DFT results

1. α-alumina (R-3c, rhombohedral), Na on the Al site, charge 0, spin 1, about C1 symmetry, nucleus: Al with 6 O at 1.83 to 2.00 Å, 1.86 Å from the atom with the most spin, mean of 2 alike: DD-PBE0 on HSE06 geometries quadrupole coupling constant C_Q(²⁷Al) -2.18 MHz, Voronoi spin population of the atom -0.004 electrons